We ran MS1 on cubic Ca6 Se8 Y1 (space group Fm-3m) and found that its DOS within ~0.4 eV of EF is 0.403 states/eV per atom.